{"compound": "monoclinic hafnium oxide", "space_group": "P2_1/c", "system": "complex of a Si dopant on a Hf site and an O self-interstitial, lowest formation energy configuration for each q", "method": "DD-r2SCAN", "remark": "not checked against measurements", "(+/0) thermodynamic transition level above the valence band edge [eV]": 1.58, "∂(ε(+1/0) − E_VBM)/∂P [meV/GPa]": 39, "shift per unit pressure of the (+1/0) trap depth measured from the conduction band edge, E_C − E_T [meV/GPa]": -32}
{"compound": "clean (010) face of orthorhombic NiSi (Pnma, shortest axis b)", "system": "Si atom (in H7NSi3; bonded to 3 H and N) of reacted trisilylamine (split into H7NSi3 (on Ni and Si), H (on Si) and H (on Ni)), coverage = 0.89/nm2", "method": "r2SCAN+rVV10", "remark": "the thin slab distorts; the surface is metastable, as it has a lower form; other products may be lower", "bond distance R(Si–H) [Å]": 1.48, "bond distance R(Si–N) [Å]": 1.81, "perpendicular height above the outermost heavy atom of the adsorbate-free substrate [Å]": 2.9}
{"compound": "amorphous In-Ga oxide (In:Ga = 2:1)", "system": "O atom (bonded to 4 In at 2.14 to 2.45 Å), defect-free, quenched sample 1", "method": "r2SCAN", "remark": "such values missed their lab check; a learned potential made the glass", "NQCC C_Q for ¹⁷O [MHz]": -2.20, "electric-field-gradient (EFG) asymmetry η": 0.45}
{"compound": "the gas-phase reaction Si(CH3)3(OCH3) + Si(OCH3)(OSiH3)3 → Si(CH3)3(OSi(OSiH3)3) + CH3OCH3", "system": "second reactant: a molecular model of a methoxy group; surface modeled: silica", "method": "ωB97M-V//ωB97X-D3(BJ)", "Eckart tunnelling correction κ for the highest-energy TS at 100 °C": 1.3, "Eckart tunnelling correction κ for the highest-energy TS at 200 °C": 1.2, "Eckart tunnelling correction κ for the highest-energy TS at 300 °C": 1.1, "Eckart tunnelling correction κ for the highest-energy TS at 400 °C": 1.1}
{"compound": "YAl3N4", "space_group": "Cm", "system": "B dopant on an Y site, alloy with ordered site occupancies", "method": "DD-RSH-CAM", "remark": "a charge may not be stable", "ZPL energy for electron capture by the +1 charge state [eV]": 2.73, "Franck–Condon relaxation energy on electron trapping by the +1 charge state [eV]": 0.84, "mean energy of the phonons coupled to electron capture by a center of charge +1 [meV]": 70, "Huang–Rhys factor (lower bound) for electron capture in the +1 charge state": 12.0, "configuration-coordinate crossing-point barrier for electron capture by the +1 charge state [eV]": 1.06, "PL band maximum ħω_max for radiative capture of a CBM electron in charge state +1 [eV]": 1.89}
{"compound": "α-quartz SiO2(0001) with 9.7 geminal silanols per nm²", "system": "etch step (*O)2SiF(OH) + HF(g) → (*O)2SiF2 + H2O(g) (HF replacing OH), 1.44 nm² cell", "method": "RPBE//r2SCAN+rVV10", "remark": "not checked against measurements", "adsorption energy E_ads before reaction (negative = exothermic) [eV]": -0.28, "E_rxn (non-interacting products minus non-interacting reactants) [eV]": -0.08, "reaction energy before product desorption (relative to isolated reactants) [eV]": -0.03, "desorption energy of the gas-phase product [eV]": -0.05}
{"compound": "Al(acac)(CH3)2 adsorbed on Ru(0001)", "system": "acac: acetylacetonate", "method": "rev-vdW-DF2", "remark": "this method missed its lab check on binding energies; a pose with a barely broken bond is lower; some starts fell apart, so it may be short-lived", "harmonic ΔG_ads at 200 °C, 10 Pa [eV]": -0.66, "harmonic ΔG_ads at 300 °C, 10 Pa [eV]": -0.31, "harmonic ΔG_ads at 400 °C, 10 Pa [eV]": 0.03}
{"compound": "gas-phase dissociative electron attachment e⁻ + nPr → C3H6 + H⁻", "system": "parent molecule: propyl radical", "method": "CCSD(T)//ωB97X-D3(BJ)", "remark": "not checked against measurements", "thermochemical onset at 0 K [eV]": 0.65}